Computed values

| Compound | Symmetry | Case | Theory | Result |
|---|---|---|---|---|
| Cd2PCl | R3m | (11-20) surface, 8.6 Å film | MACE-MPA-0 (machine-learned potential) | surface energy 0.1 J/m2 |
| InAlN2 | P3m1 | Cd substituting for Al (site 1 of 3), 1 in 9 | DFT-PBE | lattice constant a 3.370 Å; lattice constant c 16.55 Å; mean distance from the doped site to its 4 nearest neighbours 2.287 Å; change in volume per atom 2.207 % |